{"formula": "BiSbSeTe2", "case": "2D form, biaxially strained in plane by +3%", "xc": "PBE0@PBE", "computed smallest direct gap [eV]": 1.877}
{"formula": "AlScMgO4", "sg": "R3m", "case": "pressure: 4 GPa", "xc": "SCAN", "computed smallest direct gap [eV]": 5.188}
{"formula": "Ti2ZrHfO8", "sg": "Pm", "case": "shear strain of +4.5% between the [100] and [010] directions", "xc": "DFT-PBE", "computed smallest direct gap [eV]": 3.440}
{"formula": "AlYO3", "sg": "R-3c", "xc": "PW91", "computed smallest direct gap [eV]": 5.066}